SevenNet-0 (machine-learned potential) gives Sc$_5$BN$_6$ (P3m1, no. 156) a formation energy from the elements of -1.36 eV atom⁻¹. DFT (PBE) predicts that the magnesium zinc telluride Mg$_2$Zn$_3$Te$_5$ (R3m, no. 160) has a formation energy from the elements of -0.61 eV atom⁻¹. DFT (PBE) predicts that PbZnSeTe (R3m, no. 160) (remark: doubtful: it includes the strain energy of another functional's geometry) has a formation energy from the elements of -0.32 eV atom⁻¹. PBE+U gives the magnesium vanadium gallium oxide Mg$_2$VGaO$_5$ (Cc, no. 9) a formation energy from the elements of -2.65 eV atom⁻¹. DFT (PBEsol) gives the calcium zinc oxide CaZn$_2$O$_3$ (C2, no. 5) a formation energy from the elements of -1.93 eV atom⁻¹. LAK predicts that the strontium ruthenium niobium oxide Sr$_2$RuNbO$_6$ (P4/mmm, no. 123) (remark: doubtful: it includes the strain energy of another functional's geometry) has a formation energy from the elements of -2.67 eV atom⁻¹. DFT (PBE) gives the lead zirconium titanium oxide Pb$_2$ZrTiO$_6$ (P4/mmm, no. 123) a formation energy from the elements of -2.37 eV atom⁻¹. PBE+D3(BJ) gives Al$_2$NP (P-4m2, no. 115) (remark: doubtful: it includes the strain energy of another functional's geometry) a formation energy from the elements of -0.76 eV atom⁻¹. DFT (PBE) gives the molybdenum cobalt nickel germanide Mo$_6$Co$_8$Ni$_8$Ge$_7$ (Fm-3m, no. 225) a formation energy from the elements of -0.12 eV atom⁻¹. revPBE predicts that Cd4Zn2S5Te (P3m1) has a formation energy from the elements of -0.67 eV atom⁻¹. SevenNet-0 (machine-learned potential) predicts that the Pt-Cu compound Pt$_3$Cu$_5$ (P2/m, no. 10) has a formation energy from the elements of -0.16 eV atom⁻¹. MACE-MPA-0 (machine-learned potential) gives FeNi (R-3m) a formation energy from the elements of 0.02 eV atom⁻¹. PET-OMAD-S (machine-learned potential) predicts that NbSiC2 (R3m) has a formation energy from the elements of 0.11 eV atom⁻¹. TPSS predicts that PbSi$_4$Ge$_5$ (R3m, no. 160) (remark: doubtful: it includes the strain energy of another functional's geometry) has a formation energy from the elements of 0.16 eV atom⁻¹. PBE+D3(BJ) gives V₃ReS₄Se₄ (P6̄m2, #187) a formation energy from the elements of -0.70 eV atom⁻¹. rev-vdW-DF2 gives AlPO4 (I-42m) a formation energy from the elements of -2.46 eV atom⁻¹. Experiment gives AlPO4 (phase not stated) a formation enthalpy of -1733.8 kJ/mol, or -2.9949 eV/atom (single crystal, 298 K). DFT (LDA) predicts that Be4Se3S5 (P1) has a formation energy from the elements of -0.48 eV atom⁻¹. PBE+D3(BJ) gives wurtzite SiC (initially wurtzite) (remark: doubtful: it includes the strain energy of another functional's geometry) a formation energy from the elements of -0.29 eV atom⁻¹. Measurements on SiC (β, cubic, F-43m) find a formation enthalpy of -65.3 kJ/mol, or -0.338 eV/atom (298 K). DFT (LDA) predicts that the strontium lead niobium oxide Sr$_2$PbNbO$_6$ (Fm-3m, no. 225) has a formation energy from the elements of -2.60 eV atom⁻¹. rSCAN gives the Pt-Ni-In compound Pt$_2$NiIn (C2/m, no. 12) (remark: doubtful: it includes the strain energy of another functional's geometry) a formation energy from the elements of -0.22 eV atom⁻¹. r²SCAN+rVV10 gives the vanadium zirconium selenide VZr$_2$Se$_6$ (P-3m1, no. 164) (remark: doubtful: it includes the strain energy of another functional's geometry) a formation energy from the elements of -1.28 eV atom⁻¹. rev-vdW-DF2 predicts that pyrite-type CoTe$_2$ has a formation energy from the elements of -0.20 eV atom⁻¹. Experimentally, CoTe2 (Pnnm) has a formation enthalpy of -19.5 kcal/mol (measured at 603-723 K, corrected to 298 K with estimated heat capacity change, emf cell). DFT (PBE) gives W$_3$MoSe$_6$Te$_2$ (Pmm2, no. 25) (remark: doubtful: it includes the strain energy of another functional's geometry) a formation energy from the elements of -0.41 eV atom⁻¹. rSCAN gives MoGeSi (Fdd2, no. 43) (remark: doubtful: it includes the strain energy of another functional's geometry) a formation energy from the elements of -0.17 eV atom⁻¹. DFT (PBE) gives the tungsten sulfide WS$_3$ (P-42$_1$m, no. 113) a formation energy from the elements of -0.24 eV atom⁻¹. DFT (PBE) predicts that Si3TiO8 (P-43m) (remark: doubtful: it includes the strain energy of another functional's geometry) has a formation energy from the elements of -1.90 eV atom⁻¹. DFT (LDA) predicts that the cerium ruthenium aluminum oxide Ce$_2$RuAlO$_6$ (P4/mmm, no. 123) (remark: doubtful: it includes the strain energy of another functional's geometry) has a formation energy from the elements of -2.94 eV atom⁻¹. DFT (PBEsol) predicts that rock-salt InAs (Fm-3m, no. 225) has a formation energy from the elements of -0.06 eV atom⁻¹. Experiment gives InAs (zincblende, F-43m) a formation enthalpy of -57.7 kJ/mol (300 K). DFT (PBE) predicts that the barium calcium hafnium oxide BaCaHf$_2$O$_6$ (P4/mmm, no. 123) has a formation energy from the elements of -3.25 eV atom⁻¹. DFT (LDA) gives Sn$_4$SeTe$_7$ (P3m1, no. 156) a formation energy from the elements of -0.07 eV atom⁻¹. DFT (PBEsol) predicts that the tin germanide SnGe (P3m1, no. 156) has a formation energy from the elements of 0.08 eV atom⁻¹. DFT (PBEsol) predicts that In$_2$Al$_4$P$_3$As$_3$ (Cm, no. 8) has a formation energy from the elements of -0.39 eV atom⁻¹.